First-principles data

indium zinc oxide (amorphous, 2 In per 1 Zn), O atom (neighbours Zn at 1.89 Å (which has 4 O), In at 2.16 Å (6 O), In at 2.21 Å (6 O)), defect-free, quenched sample 6, 1 eV broadening, energy scale calibrated to ZnO's measured peak / LAK with a full core hole on r2SCAN geometries (remark: not checked against measurements; a learned potential made the glass) / oxygen K-edge photoabsorption cross section at peak 1 of 3 1.01 Mb / X-ray absorption cross-section σ at the 2nd of 3 O K-edge peaks 0.53 Mb / O K-edge XANES intensity at the top of peak 3 of 3 (as a cross section) 0.57 Mb
amorphous Ga2O3, O atom (neighbours Ga at 1.84 Å (which has 4 O), Ga at 1.87 Å (5 O), Ga at 2.06 Å (5 O)), defect-free, quenched sample 7, 1 eV broadening, energy scale calibrated to ZnO's measured peak / LAK with a full core hole on r2SCAN geometries (remark: not checked against measurements; a learned potential made the glass) / oxygen K-edge photoabsorption cross section at peak 1 of 3 0.80 Mb / X-ray absorption cross-section σ at the 2nd of 3 O K-edge peaks 0.96 Mb / O K-edge XANES intensity at the top of peak 3 of 3 (as a cross section) 0.96 Mb